Simulation summary

compound & symmetry & system & theory & remark & residual electrical resistivity of the up-spin subband alone (initial moments taken as spin up) [uOhm cm] & residual resistivity ρ_↓ of the spin channel antiparallel to the initial magnetic moments [uOhm cm] \\
\hline
cubic cobalt disilicide & No. 225 & randomly distributed C interstitials, 12.1 per 100 lattice sites, begun on the site that a DFT search chose, begun with parallel moments, atoms at rest, averaged over directions & PBEsol + Kubo-Greenwood & not checked against measurements; the interstitials may not be on their most stable site; another site could change it twofold or more; many defects may have changed form on relaxing; some light atoms bonded to each other; not fully relaxed & 280 & 280 \\
cubic ScAl & No. 221 & anti-site disordering, long-range order parameter 0.75, where 1 is ordered and 0 random, begun with parallel moments, atoms at rest, averaged over directions & PBEsol + Kubo-Greenwood & not checked against measurements; relaxed without spin & 310 & 300 \\
Cr3Si & Pm-3n & antisite disorder, long-range order parameter 0.75, where 1 is ordered and 0 random, begun with parallel moments, atoms at rest, averaged over directions & PBEsol + Kubo-Greenwood & not checked against measurements & 200 & 200 \\
TiSi2 & Fddd & randomly placed Cr atoms on Ti sites, 11.9 per 100 lattice sites, or 36% of the Ti sites, begun with parallel moments, atoms at rest, averaged over directions & r²SCAN + Kubo-Greenwood on PBEsol geometries & this functional tends to overestimate metals' moments & 570 & 180 \\
Co2Si & Pnma & randomly placed Si vacancies, 3.1 per 100 lattice sites, or 9% of the Si sites, begun with parallel moments, atoms at rest, averaged over directions & LDA + Kubo-Greenwood on PBEsol geometries & may be somewhat high, as the method gives the perfect crystal a resistivity too; unreliable and perhaps mostly an artifact, as the method gives even the perfect crystal a sizable resistivity; the host has few or slow carriers, so it may be off severalfold; any ferromagnetism of this host is weak, and may not be real & 160 & 260 \\
cubic cobalt aluminide & No. 221 & randomly distributed O interstitials, 6.1 per 100 lattice sites, begun with parallel moments, atoms at rest, averaged over directions & LDA + Kubo-Greenwood on PBEsol geometries & not checked against measurements; the interstitials may not be on their most stable site; another site could change it twofold or more; not fully relaxed & 330 & 330 \\
cubic trinickel aluminide & No. 221 & random distribution of Al on the Ni sublattice, 5.8 per 100 lattice sites, or 8% of the Ni sites, begun with parallel moments, atoms at rest, averaged over directions & r²SCAN + Kubo-Greenwood on PBEsol geometries & the extrapolation to zero broadening is over 20% unsure; spin-orbit coupling, which is left out, would probably raise it; any ferromagnetism of this host is weak, and may not be real; this functional tends to overestimate metals' moments & 72 & 140 \\
hexagonal pentatitanium trisilicide & No. 193 & randomly distributed Si vacancies, 6.2 per 100 lattice sites, or 17% of the Si sites, begun with parallel moments, atoms at rest, averaged over directions & r²SCAN + Kubo-Greenwood on PBEsol geometries & the host has few or slow carriers, so it may be off severalfold; some moments ended antiparallel, which may not be the lowest order; this functional tends to overestimate metals' moments; relaxed without spin & 340 & 370 \\